Calculations on LiGaTe2 in P41212 with r2SCAN+D4 yield a density of 4.46 g/cm³ and an energy above competing phases of 52 meV/atom. Calculations on CuCoF6 in P321 with r2SCAN yield a density of 4.65 g/cm³, an energy above competing phases of 35 meV/atom and a cohesive energy of 3.62 eV/atom. Calculations on Sr2MnO3Cl in P4/nmm with r2SCAN yield a density of 4.74 g/cm³, an energy above competing phases of 4 meV/atom, a cohesive energy of 5.12 eV/atom and a states at Fermi level of 0.14 per eV per atom. Calculations on NASICON-type Na4V2(PO4)3 with r2SCAN yield a density of 3.24 g/cm³, an energy above competing phases of 6 meV/atom, a cohesive energy of 5.24 eV/atom and a states at Fermi level of 0.30 per eV per atom. With r2SCAN, we obtain for Ca3TlAs in Cmmm a density of 4.66 g/cm³, an energy above competing phases of 81 meV/atom, a cohesive energy of 3.09 eV/atom and a states at Fermi level of 0.35 per eV per atom. With r2SCAN+U, we obtain for La2CoIrO6 in P21/c a density of 8.25 g/cm³ and an energy above competing phases of -10 meV/atom. With r2SCAN, we obtain for NaMn2FeO6 in Pmc21 a density of 5.09 g/cm³ and a cohesive energy of 4.77 eV/atom. With r2SCAN, we obtain for Mn7Al2 in P42/mnm a density of 5.74 g/cm³, a cohesive energy of 3.44 eV/atom and a states at Fermi level of 0.75 per eV per atom.